Calculated properties

Task: estimate the PBEsol result for a (11-20) slab of MgPbO3 in R3c, no. 161 (5.4 Å film).
Answer: E_surf 1.16 J/m2

Task: estimate the PET-OMat-S (machine-learned potential) result for a (110) slab of alpha-CuInSe2 (6.2 Å film).
Answer: E_surf 0.31 J/m2

Q: What does LDA give for a (11-20) slab of Ga2AlN3 in P3m1, no. 156 (6.3 Å film) (remark: doubtful: it includes the strain energy of another functional's geometry)?
A: The E_surf is 2.22 J/m2.

Task: estimate the PBE result for a (001) slab of La2SO6 in C2/c, no. 15 (12.1 Å film).
Answer: E_surf 0.68 J/m2

Task: estimate the r²SCAN result for a (010) slab of CoCuSi2 in Pmc21, no. 26 (16.9 Å film) (remark: doubtful: it includes the strain energy of another functional's geometry).
Answer: E_surf 1.82 J/m2

Task: estimate the MS2 result for a (010) slab of ordered AlP0.25As0.25Sb0.5 in Cm, no. 8 (10.4 Å film) (remark: doubtful: it includes the strain energy of another functional's geometry).
Answer: E_surf 0.69 J/m2

Task: estimate the r²SCAN result for the (100) surface of ThOSe in P4/nmm (8.0 Å film).
Answer: E_surf 1.06 J/m2

Task: estimate the PET-OMAD-S (machine-learned potential) result for a (100) slab of GaAl2NAs2 in Imm2, no. 44 (7.6 Å film).
Answer: E_surf 0.66 J/m2